a-HfO2 (6.7 OH/nm²), reaction [C5H7O2]* + Ru(tmm)(CO)3 → [C5H7O2]Ru(tmm)(CO)2* + CO (Ru(tmm)(CO)3 = tricarbonyl(trimethylenemethane)ruthenium) at a full inhibitor layer of acetylacetone (enol) (bound by Hacac + OH* → C5H7O2* + H2O; 3.3 per nm²), simulation cell cross-section 1.19 nm² by r2SCAN+rVV10 (remark: one patch of a glass that a learned potential made) → Bader net atomic charge of the reacting O at the saddle point -1.23 e, Bader net atomic charge of the reacting Ru at the saddle point 0.88 e, Bader net atomic charge of the reacting C at the saddle point 1.18 e
amorphous SiO2 with 4.1 OH per nm², reaction Ru(tmm)(CO)3 → Ru(tmm)(CO)2* + CO (Ru(tmm)(CO)3 = tricarbonyl(trimethylenemethane)ruthenium) at a full inhibitor layer of tris(dimethylamino)(methyl)silane (bound by SiMe(NMe2)3 + H* → SiC5H15N2* + C2H7N; 1.4 per nm²), less one molecule per cell,, 1.45 nm² cell by r2SCAN+rVV10 (remark: an unconfirmed saddle; one patch of a glass that a learned potential made; the slab has a lower form) → Bader net atomic charge of the reacting O at the saddle point -1.48 e, Bader net atomic charge of the reacting Ru at the saddle point 0.84 e, Bader net atomic charge of the reacting C at the saddle point 1.19 e